Calculated properties

Q: What does r2SCAN+D3(BJ) give for C7H4Cl2O (P21, No. 4) (-3% isotropic strain within the (001) plane) (remark: doubtful)?
A: The hole effective mass m_h* harmonically averaged over directions is 2.284 m0.